DFT results

Q: What does r²SCANh give for B4Mg in No. 62 ((001) in-plane biaxial strain of +2.4%)?
A: The calculated E_gap is 0.68 eV.

Task: estimate the LDA result for MnCuCo4Sn2 in P4/mmm (+0.75% biaxial strain in the (001) plane).
Answer: calculated E_gap 0.00 eV

Q: What does LAK give for Hf2Mn in No. 139 (with the lattice vectors of Ta2Mn)?
A: The calculated E_gap is 0.00 eV.

Task: estimate the HISS result for WPt2Se3Te3 in Cm (at 4 GPa).
Answer: calculated E_gap 0.00 eV